First-principles data

According to PBEsol ΔSCF on r2SCAN+rVV10 geometries, a surface Mo atom (bonded to 2 O, H and 10 Mo; 1.1 Å below the adsorbate-free surface's top heavy atom; one of 3 alike) beside reacted trisilylamine (split into H6NSi3 (on Mo and O) and 3 × H (on Mo)) on Mo(110) surface with a 1/2 ML (2×1) oxygen overlayer in threefold sites (areal coverage of 0.89 per square nanometer) (remark: its lab check passed, but had no case like this; other products may be lower) has a BE(Mo 3d5/2) relative to the Fermi edge with single-line experimental calibration of 228.25 eV and a XPS chemical shift of Mo 3d5/2 from the substrate component of 0.35 eV.